Computed values

Sn2TaS2 (space group No. 194) | r2SCAN+rVV10 | ρλ figure of merit along the worst transport axis: 259 ×10⁻¹⁶ Ω m²
Sc2Ni2In (space group No. 127) | r2SCAN | ρλ figure of merit along the worst transport axis: 25.4 ×10⁻¹⁶ Ω m²
Au3InSb2 (space group No. 139) | r2SCAN | ρλ figure of merit along the worst transport axis: 34.2 ×10⁻¹⁶ Ω m²
Ni4Cu5 (space group No. 139) | r2SCAN | ρλ figure of merit along the worst transport axis: 15.5 ×10⁻¹⁶ Ω m²
La8As4PS3 (space group No. 166) | r2SCAN+rVV10 | ρλ figure of merit along the worst transport axis: 23.3 ×10⁻¹⁶ Ω m²
Sr3LaMn4O12 (space group No. 25) | r2SCAN+U | ρλ figure of merit along the worst transport axis: 606 ×10⁻¹⁶ Ω m²
Gd2Al (space group Pnma) | r2SCAN | ρλ figure of merit along the worst transport axis: 28.1 ×10⁻¹⁶ Ω m² | spin polarization of the current: 15 %
Mn3Si (space group No. 25) | r2SCAN | ρλ figure of merit along the worst transport axis: 24.8 ×10⁻¹⁶ Ω m²